| Compound | System | Method | Remark | Quadrupole interaction constant eQV_zz/h for zirconium-91 [MHz] | Voronoi atomic spin population ρ [electrons] |
|---|---|---|---|---|---|
| baddeleyite (ZrO₂) | Au_{Zr}, charge 0, spin 1/2, about C1 symmetry, nucleus: Zr with 7 O at 2.08 to 2.18 Å, 2.08 Å from the atom with the most spin | DD-PBE0 on HSE06 geometries | this charge is never the stable one | -41.3 | -0.018 |